Computed values

[GGA-PBEsol] MgO (Fm-3m), interstitial Al, charge +1: Al self-force constant along the softest principal axis = 20.0 eV/Å², on-site force constant of Al along the intermediate principal axis = 20.0 eV/Å², on-site IFC of Al (stiffest axis) = 27.1 eV/Å²
[r2SCAN+rVV10] dimerized Si(100)-(2×1) with one terminal Si-H bond per dimer atom, etch step (*Si)2(*SiH)SiH + H(g) → (*Si)2SiH2 + *SiH• (H• breaking the Si-Si dimer bond; biaxially strained by +2%), simulation cell of 1.23 nm² (remark: not checked against measurements): ΔE (separated reactants → product) = -1.35 eV